Calculated properties

PBEsol gives Co2BiO6 (space group P-31m) a ΔEf of -1.06 eV per atom.
HSE06 predicts that B1 Ir6 Zr2 (space group Fm-3m, #225) has a density of states N(E) averaged over approximately EF ± 0.2 eV of 0.295 states/eV per atom.
r2SCAN+rVV10 gives N substituting for Se (site 2 of 2) in W3Se2Te4 (space group P3m1) (1 in 8) a length of lattice vector a of 3.434 Å, a lattice constant c of 21.50 Å, a mean dopant–neighbour distance over the 3 closest atoms of 2.015 Å and a volumetric strain based on volume per atom of -0.973 %.
HSE06 gives the (001) surface of SrRh2As2 (space group P21/c) (12.6 Å film) a calculated band-gap energy of 0.00 eV.